DFT results

According to r2SCAN+SOC, Hf substituting for Ca in CaRh2Ge2 in I4/mmm (1 in 5) has a DOS within ~0.4 eV of EF of 0.393 states/eV per atom. At the DFT-PBEsol level, orthorhombic Ti8FeCo7 in Cmmm, no. 65 (mid pair) shows a DOS within ~0.4 eV of EF of 1.021 states/eV per atom, a spin polarization near the Fermi level of 17.44 %, a total spin moment per cell of 11.13 Bohr magnetons, a maximum atom-resolved spin moment of 0.910 Bohr magnetons and a defect pairing energy (negative when pairing is favourable) of 0.010 eV. According to rev-vdW-DF2, La3Pd4Ge4 in C2/m has a DOS within ~0.4 eV of EF of 0.645 states/eV per atom. According to DFT-PBEsol, Al_{Ni} in tetragonal Pd6NiCu in P4/mmm, no. 123 (1 out of 4) has a DOS within ~0.4 eV of EF of 1.282 states/eV per atom, a spin polarization near the Fermi level of -15.53 %, a total spin moment per cell of 2.656 Bohr magnetons and a maximum atom-resolved spin moment of 0.574 Bohr magnetons. At the DFT-r2SCAN level, triclinic FeCo2Ni2 in P-1, no. 2 shows a DOS within ~0.4 eV of EF of 0.902 states/eV per atom, a spin polarization near the Fermi level of -71.15 % and a maximum atom-resolved spin moment of 2.827 Bohr magnetons. According to DFT-r2SCAN, C_{N} (site 1 of 3) in hexagonal ZrNb2N3 in P-6m2, no. 187 (1 out of 24) has a DOS within ~0.4 eV of EF of 0.296 states/eV per atom. At the DFT-HSE06 level, Nb4AlC2As in P-6m2 shows a DOS within ~0.4 eV of EF of 0.303 states/eV per atom. According to DFT-r2SCAN, Ti_{Co}⁰ (4-fold site) in cubic Ti4Co7Ge6 in Im-3m, no. 229 (34-atom simulation cell) has a DOS within ~0.4 eV of EF of 0.592 states/eV per atom, a spin polarization near the Fermi level of 18.40 %, a total spin moment per cell of 10.6 Bohr magnetons and a maximum atom-resolved spin moment of 1.063 Bohr magnetons. According to OFR2, V substituting for Mo in MoP2 in Cmc21 (1 in 12) has a DOS within ~0.4 eV of EF of 0.227 states/eV per atom. At the DFT (LDA) level, V_{Ir}⁰ (8-fold site) in tetragonal Ir2Ni3Cu3Al8 in P4mm, no. 99 (32-atom simulation cell) shows a DOS within ~0.4 eV of EF of 0.311 states/eV per atom. According to r2SCAN+SOC, V_{Sn}⁰ (site 3 of 3) in monoclinic ordered SnS0.75Se0.25Te in Cm, no. 8 (48-atom simulation cell) has a DOS within ~0.4 eV of EF of 0.249 states/eV per atom. According to DFT-r2SCAN, a neutral B interstitial in Ba2Cu4SnSb3 in P-4m2 (30-atom cell) has a DOS within ~0.4 eV of EF of 0.333 states/eV per atom. According to DFT-PBEsol, tetragonal MgLaSi2 in I41/amd, no. 141 has a DOS within ~0.4 eV of EF of 0.278 states/eV per atom. According to DFT-PBEsol, Pd substituting for Pt in Pt2Cu5Ge in Pbam (1 in 8) has a DOS within ~0.4 eV of EF of 0.327 states/eV per atom. According to SG4, orthorhombic La2Zr2BiSb in Fmm2, no. 42 has a DOS within ~0.4 eV of EF of 1.131 states/eV per atom. At the optPBE-vdW level, tetragonal Fe2CoAl4 in I4/mmm, no. 139 (remark: doubtful: the average over energy may be far from the value at the Fermi level itself, and can even change the other way) shows a DOS within ~0.4 eV of EF of 0.731 states/eV per atom. At the r2SCAN+SOC level, Hf_{Nb} (site 2 of 2) in orthorhombic NbRh in Pmma, no. 51 (1 out of 12) shows a DOS within ~0.4 eV of EF of 0.853 states/eV per atom. At the DFT-HSE06 level, H_{i}⁰ in cubic MgRhNiIn in F-43m, no. 216 (32-atom simulation cell) (remark: doubtful) shows a DOS within ~0.4 eV of EF of 0.332 states/eV per atom. According to DFT-r2SCAN, orthorhombic Co6Pd2FeNi in Amm2, no. 38 has a DOS within ~0.4 eV of EF of 0.801 states/eV per atom, a spin polarization near the Fermi level of -66.34 % and a maximum atom-resolved spin moment of 3.024 Bohr magnetons. According to TM, Rh_{Ti} in rhombohedral Ti3Ni4 in R-3, no. 148 (1 out of 12) has a DOS within ~0.4 eV of EF of 0.834 states/eV per atom. At the DFT-r2SCAN level, hexagonal Mg2IrAl3 in P63/mmc, no. 194 shows a DOS within ~0.4 eV of EF of 0.371 states/eV per atom. At the optB88-vdW level, In_{Pd}⁰ in rhombohedral Sc4RhPd2In in R-3m, no. 166 (32-atom simulation cell) shows a DOS within ~0.4 eV of EF of 0.692 states/eV per atom. According to optB88-vdW, HfZrIr2W2 in Imm2 has a DOS within ~0.4 eV of EF of 0.892 states/eV per atom. At the DFT-r2SCAN level, Hg_{Al} (14-fold site) in tetragonal ScTiCu4Al2 in P4/mmm, no. 123 (1 out of 8) shows a DOS within ~0.4 eV of EF of 0.325 states/eV per atom. At the r2SCAN+SOC level, V_{Ta}⁰ (site 2 of 3) in tetragonal Ta3Mo3C4 in P4mm, no. 99 (40-atom simulation cell) shows a DOS within ~0.4 eV of EF of 0.453 states/eV per atom. According to HSE12s, Sb_{Sn} in A15 V3Sn in Pm-3n, no. 223 (1 out of 8) has a DOS within ~0.4 eV of EF of 0.778 states/eV per atom. At the MS0 level, V_{O}⁰ (next to 2 Ru and 1 W) in orthorhombic RuWO5 in Pmma, no. 51 (28-atom simulation cell) shows a DOS within ~0.4 eV of EF of 0.195 states/eV per atom. At the DFT-r2SCAN level, Ir_{i}⁰ in trigonal BaScIrO6 in P312, no. 149 (27-atom simulation cell) shows a DOS within ~0.4 eV of EF of 0.148 states/eV per atom, a spin polarization near the Fermi level of -12.99 %, a total spin moment per cell of 9 Bohr magnetons and a maximum atom-resolved spin moment of 1.374 Bohr magnetons. According to DFT-HSE06, Cu_{Ag} in tetragonal La2AgBi in P4/mmm, no. 123 (1 out of 8) has a DOS within ~0.4 eV of EF of 0.704 states/eV per atom. According to HSE06+D3(BJ), Zr2TaTe6 in C2/m has a DOS within ~0.4 eV of EF of 0.362 states/eV per atom. According to DFT-r2SCAN, V_{Si}⁰ in orthorhombic Ba2CuGeSi2 in Fmmm, no. 69 (24-atom simulation cell) has a DOS within ~0.4 eV of EF of 0.402 states/eV per atom. At the EV93 level, Co_{Pt}⁰ (site 3 of 5) in tetragonal VCoPt14 in P4/mmm, no. 123 (32-atom simulation cell) shows a DOS within ~0.4 eV of EF of 1.236 states/eV per atom, a spin polarization near the Fermi level of -9.05 % and a maximum atom-resolved spin moment of 2.153 Bohr magnetons.